Simulation summary

ReCo$_7$Pd$_{24}$ intermetallic (Pm$\bar{3}$m, #221) | DFT (r2SCAN) | crystallographic density D$_x$ 11.42 g/cm3 | formation energy ΔE$_{cp}$ relative to the most competing phases 39 meV per atom | E$_{coh}$ per atom 4.33 eV/atom | electronic density of states at the Fermi level N(E$_F$) 0.77 per eV per atom